PET-OMAD-S (machine-learned potential) run on antifluorite sodium telluride, at 1.5 GPa finished: direction-averaged lattice contribution to the thermal conductivity at room temperature = 4.378 W/mK, average lattice thermal conductivity of the isotopically pure crystal at room temperature = 4.440 W/mK
PET-OMAD-S (machine-learned potential) run on gallium antimonide, -1.2% biaxial strain parallel to (001) finished: cell volume per atom = 28.2 Å^3/atom